DFT results

Formula & Case & Method & Remark & Result \\
\hline
α-cristobalite SiO2(101) with 4.9 NH2 per nm² & band of the umbrella of CH3 bonded to C (3 modes per cell) at the reacting site after the step N-H* + Hf(NEtMe)4 → N-Hf(NEtMe)3* + HNEtMe, 1.6 nm² cell & r2SCAN+rVV10 & such values missed their lab check in r2SCAN+rVV10; one of several forms of this termination; the product may have lower forms & intensity-weighted average harmonic wavenumber 1387 cm^-1 \\
diamond cubic Si & $\mathrm{C_{Si}}$-$\mathrm{Zn_{Si}}$ complex, charge -1, Cs but nearly C3v symmetry, local vibrational mode: the 2nd highest of 3 & PBEsol at r2SCAN's lattice & - & harmonic wavenumber for a supercell of 64 lattice sites with single-k-point sampling 653 cm^-1 \\